crystal & symmetry & system & functional & calculated band gap by G0W0 to which the spectrum is moved [eV] \\
\hline
SrCaSi2F12 & R-3m & gap: G0W0, wavelength: 157, thickness: 500 & G0W0 from r²SCAN & 12.92 \\